Computed values

## MnInBF6 in C2
r²SCAN+SOC results
magnetic anisotropy constant: 0.0007 MJ/m³
magnetic anisotropy energy: 0.0007 meV per magnetic atom

## In2Au3MgY3 in Amm2
r²SCAN results
field gradient's asymmetry (Mg): 0.04

## IrMgBr6 in C2/m
r²SCAN+rVV10 results
quadrupole coupling size (Ir): 518 MHz
highest NQR line (Ir): 261 MHz

## IrNb2Ta in Ama2
r²SCAN results
quadrupole coupling size (Ir): 40.9 MHz
highest NQR line (Ir): 21.7 MHz

## Au3PtBa2 in Pmm2
r²SCAN results
field gradient Vzz (Pt): 20.9 ×10²¹ V/m²
field gradient's asymmetry (Pt): 0.12

## Sc3MnCo8 in R3m
r²SCAN+SOC results
orbital moments (spins along c, Mn): 0.016 μB
orbital moments (spins along a, Mn): 0.015 μB

## SrCa2Au2 in P4/mbm, 197Au Mössbauer spectrum
r²SCAN results
quadrupole splitting (Au): 1.72 mm/s
field gradient Vzz (Au): 15.4 ×10²¹ V/m²
field gradient's asymmetry (Au): 0.58

## Sc3Au2Zn7 in R-3m, 197Au Mössbauer spectrum
r²SCAN results
quadrupole splitting (Au): -0.57 mm/s
field gradient Vzz (Au): -5.41 ×10²¹ V/m²
field gradient's asymmetry (Au): 0.00

## rhombohedral BiBa2SbO6, F_O defect
r²SCAN with HSE06 band edges results
transition level below conduction band (+1/-1): 0.56 eV

## MnNiIr2 in I-4m2
r²SCAN+SOC results
magnetic anisotropy constant: 12.2 MJ/m³
magnetic anisotropy energy: 4.0 meV per magnetic atom

## Ba2NiRuSi2 in P-4m2
r²SCAN+rVV10 results
nearest neighbours (Ni–Si): 2.33 Å
nearest neighbours (Ru–Si): 2.33 Å
nearest neighbours (Ba–Si): 3.33 Å

## orthorhombic ZnSb (001)/wurtzite-stannite Cu2CdSiS4 (010) interface
r²SCAN+rVV10 with HSE06 band edges results
valence offset (film less substrate): 1.58 eV
conduction offset (film less substrate): -0.20 eV

## CuAgCl6 in P-1
r²SCAN+rVV10 shifted to the HSE06 gap results
direct absorption at 589 nm: 3.8 per μm

## Sm2MgIrO6 in P21/c
r²SCAN results
quadrupole coupling size (Ir): 582 MHz
highest NQR line (Ir): 293 MHz

## GaCrCo2 in P4/mmm
r²SCAN+SOC results
orbital moments (spins along c, Cr): 0.001 μB
orbital moments (spins along a, Co): 0.028 μB
orbital moments (spins along a, Cr): -0.003 μB

## Ga2Au4TiSc in P4/mmm
r²SCAN results
field gradient Vzz (Au): -1.06 ×10²¹ V/m²
field gradient's asymmetry (Au): 0.99
quadrupole coupling size (Au): 14.1 MHz
highest NQR line (Au): 8.12 MHz

## BePtPa in P6_3/mmc
r²SCAN results
field gradient Vzz (Pt): 48.3 ×10²¹ V/m²
field gradient's asymmetry (Pt): 0.00

## LiB6C in Amm2
HSE06+SOC results
undoped conductivity over relaxation time (a, 900 K): 1.1e-05 ×10¹⁸ per Ω m s
undoped conductivity over relaxation time (b, 900 K): 4.7e-06 ×10¹⁸ per Ω m s
undoped conductivity over relaxation time (c, 900 K): 9.4e-06 ×10¹⁸ per Ω m s

## Sc2O2Se in P6_3/mmc
HSE06+SOC results
undoped Seebeck coefficient with scattering by density of states (900 K): 326 μV/K

## In8Ba8O19 in Cm, H_i defect, at the allowed chemical potentials that minimize its formation energy
r²SCAN with HSE06 band edges results
formation energy with Fermi level in mid gap: 0.14 eV

## Co4ScSi2 in P4_2/mnm
r²SCAN+SOC results
orbital moments (spins along c, Sc): -0.016 μB
orbital moments (spins along c, Si): -0.002 μB
orbital moments (spins along a, Sc): -0.010 μB
orbital moments (spins along a, Si): -0.002 μB

## P4/nmm HfSiS(001) on I-43d Bi4Si3O12(100)
r²SCAN+rVV10 with HSE06 band edges results
remark: this method failed a lab check: a barrier's change between two metals on one substrate
electron barrier: 1.84 eV

## zircon-type HfSiO4, La_Hf-Al_Si
HSE results
remark: the host may rearrange around Al_Si–La_Hf(+1); Al_Si–La_Hf can rearrange into a lower defect; shallow levels aren't counted
highest stable charge: 1 e

## MnAl2Ge in Cmcm
r²SCAN+SOC results
orbital moments (spins along a, Mn): 0.017 μB
orbital moments (spins along c, Mn): 0.020 μB

## Sc4Co2Ir in R-3m
r²SCAN+SOC results
magnetic anisotropy constant: 1.43 MJ/m³
magnetic anisotropy energy: 0.55 meV per magnetic atom

## K3Hg4F12 in Im-3
r²SCAN results
quadrupole coupling size (Hg): 79.4 MHz
highest NQR line (Hg): 39.7 MHz

## 2H-MoS2, H_i-Nb_Mo
r²SCAN results
binding energy (positive if they attract) (Nb_Mo(-1) + H_i(+1) → Nb_Mo–H_i(0)): 0.58 eV

## Sn3O4 in P4_2/mbc, electron carriers
r²SCAN+SOC results
highest power factor over relaxation time (300 K): 6.8 ×10¹⁰ W/(m K² s)

## Ga6Au2Pd in Immm
r²SCAN results
field gradient Vzz (Au): 1.04 ×10²¹ V/m²
field gradient's asymmetry (Au): 0.75
quadrupole coupling size (Au): 13.7 MHz
highest NQR line (Au): 7.45 MHz

## InBi3Se6 in R3m
HSE06+SOC results
undoped conductivity over relaxation time (c, 300 K): 0.0017 ×10¹⁸ per Ω m s
undoped conductivity over relaxation time (c, 600 K): 0.047 ×10¹⁸ per Ω m s
undoped conductivity over relaxation time (c, 900 K): 0.14 ×10¹⁸ per Ω m s

## VInScCl6 in P-31c
r²SCAN+SOC results
magnetic anisotropy constant: -0.0087 MJ/m³

## Ba4O3 in P-43m, F_O defect
r²SCAN+rVV10 with HSE06 band edges results
transition level above valence band (+1/0): 0.29 eV
transition level below conduction band (+1/0): 0.16 eV
transition level above valence band (0/-1): 0.42 eV
transition level below conduction band (0/-1): 0.03 eV